compound; symmetry; system; method; remark; result
the gas-phase ion-pair formation e⁻ + CF3CF2CH3 → CH3CF2⁺ + CF3⁻ + e⁻; -; parent molecule: 1,1,1,2,2-pentafluoropropane; r2SCAN-D4//ωB97X-D3(BJ); not checked against measurements; thermochemical threshold energy at 0 K 10.01 eV
C; #227; substitutional Mo (MoC), charge state 0, 2 unpaired spins, defect concentration 1e20 cm⁻³, at 300 K in the relaxation time approximation; PBEsol (partly with r2SCAN force constants) + T-matrix and Boltzmann transport; "the same calculation in r2SCAN missed its lab check; leaves out scattering by the defect's spin or reorientation; from a small supercell, whose images affect the defect strongly"; "phonon frequency (below which 50% of the heat is carried) 11 THz; phonon mean free path (below which 50% of the heat is carried) 160 nm"
beta-Ga2O3; #12; O-site vacancy (VO), 3-coordinate O site, mean O–Ga bond length 1.87 Å, spin-only moments 1 μB (charge +1) and 0 μB (charge 0), charge +1 in a higher-lying local minimum; DD-r2SCAN; one charge is never the lowest (negative U); "transition level above valence band (+1/0) 2.80 eV; transition level below conduction band (+1/0) 2.74 eV"
hydroxylated rutile SnO2(110), with 4.7 terminal OH and 4.7 bridging OH per nm², after replacing 9.3 OH per nm² by F; -; 1.29 nm² cell; r2SCAN+rVV10; sensitive to the slab's thickness; number of broken back bonds in the cell 0.0
amorphous HfO2 surface with an OH density of 6.7 nm⁻²; -; "reaction O-H* + Ru(tmm)(CO)3 → O-Ru(CO)3(tmm·H)* (Ru(tmm)(CO)3 = tricarbonyl(trimethylenemethane)ruthenium) at a full inhibitor layer of 3-hexyne (bound by hexyne + H* → C6H11*; 2.5 per nm²), less one molecule per cell,, supercell area of 1.19 nm²"; rev-vdW-DF2//r2SCAN+rVV10; "not checked against measurements; one patch of a glass that a learned potential made"; reaction energy (from the separated reactants to the adsorbed products) -0.05 eV
clean Pt(111); -; ordered monolayer of the thiol C11H24S (R-SH → RS* + ½ H2, R = undecyl), coverage 4.28 molecules nm⁻², 2 per surface cell; BEEF-vdW on rev-vdW-DF2 geometries; "this kind of calculation missed its lab check; such changes were mostly too negative"; change in work function on coating -2.12 eV
clean Ag(111); -; ordered monolayer of the thiol C11H24S (R-SH → RS* + ½ H2, R = undecyl), coverage 5.56 molecules nm⁻², 2 per surface cell; BEEF-vdW on rev-vdW-DF2 geometries; "not checked against measurements; without the metal adatoms that real thiolates bind"; reaction energy per molecule (from the uncoated surface and the gas, negative if favourable) -0.95 eV
amorphous SiO2 surface with an OH density of 4.1 nm⁻²; -; "reaction O-H* + Mo(NtBu)2(NMe2)2 → O-Mo(NtBu)2(NMe2)* + HNMe2 (Mo(NtBu)2(NMe2)2 = bis(tert-butylimido)bis(dimethylamido)molybdenum) at a full inhibitor layer of bis(dimethylamino)dimethylsilane (bound by SiMe2(NMe2)2 + H* → SiC4H12N* + C2H7N; 2.1 per nm²), less one molecule per cell,, supercell area of 1.45 nm²"; optB88-vdW//r2SCAN+rVV10; "not checked against measurements; from a constrained structure, not a true saddle; one patch of a glass that a learned potential made; the reference layer relaxed to a lower form; the slab has a lower form"; "transition-state energy (relative to the separated reactants) -0.86 eV; activation barrier (from the adsorbed state) 0.41 eV"
non-centrosymmetric orthorhombic HfO2 (Pca2_1) with a cation-site La fraction of 12.5%, a compensating O-site vacancy fraction of 3.12% and dopant clustering on adjacent sites; -; zero stress, Hf28La4O62 supercell, single domain, axis 1 ∥ long axis, axis 3 ∥ P (fluorite reference); r2SCAN+rVV10; "not checked against measurements; the polar phase is strongly distorted"; "elastic constant C11 338 GPa; elastic constant C22 372 GPa; elastic constant C33 379 GPa; elastic constant C23 139 GPa; elastic constant C13 125 GPa; elastic constant C12 139 GPa"
zinc-blende AlAs; #216; B at the As position (BAs), net charge -2 e; r2SCAN; -; displacement of B from the lattice site 0.00 Å
gas-phase reaction HfCl3 → HfCl2 + Cl; -; -; rev-vdW-DF2//PBE0-D3(BJ); not checked against measurements; reaction enthalpy at 298 K 502.2 kJ/mol
surface decomposition of SiI3OCH3* to SiI2OCH3* + I* on the Si termination of TaSi2(10-12); -; -; harmonic transition-state theory on RPBE//rev-vdW-DF2; -; log10 of the reaction probability per collision from the gas (300 °C) -12.3
LaNi2Al3; #63; DFT structure at the r2SCAN level, a axis longest and c shortest; r2SCAN; -; ballistic conductance per area (across the (111) plane) 0.362 ×10¹⁵ S/m²
YPdGa; #62; r2SCAN-optimized geometry with lattice parameters b < a < c; HSE06; -; "ballistic conductance per area (across the (001) plane) 0.341 ×10¹⁵ S/m²; ballistic conductance per area (across the (100) plane) 0.494 ×10¹⁵ S/m²; ballistic conductance per area (across the (010) plane) 0.492 ×10¹⁵ S/m²; ballistic conductance per area (across the (110) plane) 0.513 ×10¹⁵ S/m²; ballistic conductance per area (across the (101) plane) 0.452 ×10¹⁵ S/m²; ballistic conductance per area (across the (011) plane) 0.462 ×10¹⁵ S/m²"
clean Si0.5Ge0.5(001)-(2×1), coherently strained to the Si lattice constant (−2.0%); -; "reaction AsH3(g) → AsH2* + H* (dissociative adsorption; AsH2 goes to the Ge atom and H to the Si atom) at the two atoms of one dimer (bare Si and bare Ge), surface supercell of 2.36 nm²"; rev-vdW-DF2//r2SCAN+rVV10; "not checked against measurements; one random arrangement of the alloy; the adsorbed state is at another site"; adsorption energy before reaction (negative if bound) -0.89 eV
Mn-doped polar orthorhombic HfO2 (Pca2₁) with Mn on 9.38% of cation sites and charge-compensating vacancies on 4.69% of O sites; -; zero pressure, one Hf29Mn3O61 SQS; HSE06; "not checked against measurements; the polar phase is strongly distorted; uncertain, as one strain is very soft"; "Hill bulk modulus 185 GPa; Hill shear modulus 71 GPa"
ZnInGaO4; #160; Ca at the Zn position (CaZn), modeled as ordered, uncharged defects at 1E20/cm³; r2SCAN + T-matrix and Boltzmann transport; "this method missed its lab check; the real, disordered material conducts heat much less well"; "lattice thermal conductivity at 300 K (perpendicular to c) 24.3 W/(m K); lattice thermal conductivity at 300 K (along c) 18.1 W/(m K)"
β-Si3N4; #176; C-C pair (CN–CSi), charge +1, on the N site with 3 Si at 1.73 Å, atom: C with 3 N at 1.50 to 1.55 Å and 1 C at 1.68 Å, part of the defect; r2SCAN; -; Bader charge of C (ground state) 0.96 e
gas-phase reaction InEt2(hmds) + NH3 → InEt(NH2)(hmds) + C2H6; -; hmds: bis(trimethylsilyl)amido; transition-state theory on CCSD(T)//PBE0-D3(BJ); "not checked against measurements; the barrier from the reactants' complex may be much higher"; "log10 of the rate per molecule in s⁻¹ under 100 Pa of the co-reactant (200 °C) -8.0; log10 of the rate per molecule in s⁻¹ under 100 Pa of the co-reactant (300 °C) -6.2; log10 of the rate per molecule in s⁻¹ under 100 Pa of the co-reactant (400 °C) -4.9"
reaction Mo((CH3)3CN)2(N(CH3)2)* → Mo((CH3)3CN)2* + N(CH3)2* on Mo(110); -; -; r2SCAN+rVV10//rev-vdW-DF2; "this method puts whole depositions too far uphill; a ligand is bound by another atom than usual"; reaction energy (each species adsorbed separately) -0.92 eV
hydroxylated monoclinic ZrO2(-111) with 4.5 bridging OH nm⁻²; -; reaction OH* + aniline → NHPh* + H2O, supercell area of 1.33 nm²; rev-vdW-DF2//r2SCAN+rVV10; not checked against measurements; "reaction energy (from the separated reactants to the adsorbed products) -0.99 eV; reaction energy (from the separated reactants to the separated products) 0.13 eV; desorption energy of the gaseous product 1.11 eV"
Cl⁻ formation from gaseous SiFClBrI by electron-induced ion-pair dissociation, leaving SiFBrI⁺; -; -; r2SCAN-D4//ωB97X-D3(BJ); not checked against measurements; thermochemical threshold energy at 0 K 8.75 eV
wurtzite Al0.75Sc0.25N:Si with 6.25% cation-site substitution and 2.08% of cation sites vacant for charge compensation; -; (0001) monodomain film, in-plane biaxial strain 0%, a single quasi-random Al32Sc12Si3N48 configuration; PBEsol; not checked against measurements; "elastic constant C11 304 GPa; elastic constant C12 141 GPa; elastic constant C13 117 GPa; elastic constant C33 216 GPa; elastic constant C44 93 GPa"
a-InGaZnO (In:Ga:Zn = 2:2:1); -; "In atom (with a share of the trapped electrons; neighbours O at 2.11, 2.16 and 2.34 Å; nearest metal Ga at 2.65 Å; 2.75 Å from the defect) at interstitial H (charge -1; as a hydroxyl; nearest metals Ga at 2.3 Å, In at 2.5 Å, In at 2.7 Å, In at 2.9 Å and Zn at 3.2 Å)"; r2SCAN; "not checked against measurements; a learned potential made the glass; metals trap two of the electrons, and in HSE06 such forms are almost never as stable as charge +1; without the cell's charged background, about 0.2 eV higher per unit of positive charge; with the core hole its sign may differ"; "initial-state In 1s binding-energy shift (relative to its element's mean in the defect-free film) 0.53 eV; initial-state In 1s binding-energy shift (relative to the same atom without the defect) 0.59 eV"
clean W(110); -; "reaction [C5H4N]* + Hf(OtBu)4 → OtBu* + [C5H4N]Hf(OtBu)3* (Hf(OtBu)4 = tetrakis(tert-butoxo)hafnium) at a full inhibitor layer of pyridine (bound by pyridine → C5H4N* + ½ H2; 4.7 per nm²), supercell area of 1.48 nm²"; optB88-vdW//r2SCAN+rVV10; "not checked against measurements; from a constrained structure, not a true saddle"; "transition-state energy (relative to the separated reactants) 7.25 eV; activation barrier (from the adsorbed state) 8.49 eV"
Cu; Fm-3m; under a constant hydrostatic pressure of 8 GPa, in tension along [111], other stresses relaxed, stress and strain counted from the hydrostatic state; r2SCAN; "not checked against measurements; approximate; only a few wavevectors were tested"; "true stress at the first instability (an elastic one) 23.4 GPa; engineering tensile strain at the first instability 11.2 %"
ZB GaAs; -; H at the As position (HAs), q = -2, H displaced from the lattice site on relaxation, similar to a vacancy–interstitial complex; r2SCAN; rough, as an atom is too loosely held to be harmonic; "stretching force constant between H and Ga (the nearest Ga among the neighbors of H and of its starting site) 7.5 eV/Å²; stretching force constant between H and Ga (the 2nd nearest Ga among the neighbors of H and of its starting site) 1.6 eV/Å²; stretching force constant between H and Ga (the 3rd to 4th nearest Ga among the neighbors of H and of its starting site) 0.2 eV/Å²; stretching force constant between H and As (the 2 nearest As among the neighbors of H and of its starting site) 0.8 eV/Å²"
diamond cubic Si; -; substitutional Pb (PbSi), neutral charge state; r2SCAN + T-matrix; not checked against measurements; resonant phonon-scattering frequency 2.0 THz
amorphous Al2O3 with 7.2 OH per nm²; -; "reaction O-H* + WF6 → O-WF5* + HF at a full inhibitor layer of bis(dimethylamino)dimethylsilane (bound by SiMe2(NMe2)2 + H* → SiC4H12N* + C2H7N; 1.8 per nm²), less one molecule per cell,, 1.11 nm² cell, gas at 10 Pa"; transition-state theory on r2SCAN+rVV10; "not checked against measurements; one patch of a glass that a learned potential made; other bonds change too; the slab has a lower form; with estimated vibrations"; "log10 of the reverse rate constant in s⁻¹ (400 °C) 1.2; Arrhenius activation energy of desorption of the gaseous product (400 °C) 0.72 eV; log10 of the prefactor of desorption of the gaseous product in s⁻¹ (400 °C) 15.7; log10 of the rate constant of desorption of the gaseous product in s⁻¹ (400 °C) 10.4"
scission of surface-bound Ru(CO)4 into surface-bound Ru(CO)3 and CO on Ru(0001) predosed with H to 3.9 atoms/nm²; -; A = 1.02 nm²; harmonic transition-state theory on RPBE//rev-vdW-DF2; "the search may have missed a lower arrangement of the layer; an earlier saddle may be higher; may be too fast, as any rise to the separated fragments isn't counted"; log10 of the reaction probability per collision from the gas (300 °C, if the layer doesn't block it) 0.0
perovskite-type SrZrO3; -; (110) epilayer with 0% biaxial strain, sp. gr. P-1, pseudocubic a ≤ b; PBEsol on r2SCAN+rVV10 geometries; not checked against measurements; "mean Born effective charge of O along a -2.80 e; mean Born effective charge of O along b -2.82 e; mean Born effective charge of O along c -2.82 e"
hexagonal GaN; -; Fe-H pair (Fe(Ga)–H(i)), charge 0, spin 2, about Cs symmetry, nucleus: Ga with 4 N at 1.93 to 1.96 Å, 2.75 Å from the atom with the most spin, mean of 2 alike; HSE06; -; "quadrupole coupling eQVzz/h of ⁶⁹Ga -7.01 MHz; field-gradient asymmetry η 0.53; net spin on the atom (in its Voronoi cell) 0.001 electrons; net s spin on the atom (in its PAW sphere) 0.001 electrons; net p spin on the atom (in its PAW sphere) 0.001 electrons; net d spin on the atom (in its PAW sphere) 0.002 electrons"